First-principles data

At the PBEsol level, Rb3Lu2P3 (R-3m) shows a formation energy per atom of -0.4 eV/atom.

According to PBEsol, WPt (P4/mmm) has a lowest optical-branch frequency at the BZ center (negative for an imaginary mode) of 111.3 cm⁻¹.

According to PET-MAD-S 1.6+D3(BJ) (machine-learned potential), Ge₂O₃H₂ (R3̄) (+0.75% shear deformation between [112̄0] and [11̄00]) has a strain energy per atom of 0.006 meV/atom and a shearing stress of 0.035 GPa.

According to RPBE, Sr₂ZrHfO₆ (P4mm) has a calculated energy band gap of 3.5 eV.

At the r2SCAN+rVV10 level, Ga3AlN4 (P3m1) shows a me* of 0.22 mₑ.

According to MACE-MPA-0 (machine-learned potential), MnFeB₂ (P2₁/m) has a lowest optical-branch frequency at the BZ center (negative for an imaginary mode) of 189.6 cm⁻¹.

According to PET-OMat-S (machine-learned potential), Li₂Cd₄PtNi (R3̄m) has a formation energy per atom of -0.3 eV/atom.

According to r²SCAN, Sn₅GePb₄ (Imm2) (remark: doubtful: it includes the strain energy of another functional's geometry) has a formation energy per atom of 0.1 eV/atom.